DFT (PBEsol) gives orthorhombic MoW (space group Cmmm) (+1% uniaxial strain along [001]) a density of states within about 0.2 eV of the Fermi energy of 0.527 states/eV per atom, a mean magnitude of the group velocity on the Fermi surface of 8.028 10⁵ m/s and a tension-positive uniaxial stress of 3.297 GPa.